## Ti2GaN [R-3m], +0.75% shear strain between [1-100] and [0001]
LDA results
DOS near EF (about ±0.2 eV): 0.405 states/eV per atom
avg. Fermi velocity vF: 3.382 10⁵ m/s
energy difference ΔE with respect to the unstrained lattice: 0.240 meV atom⁻¹
tangential stress: 0.827 GPa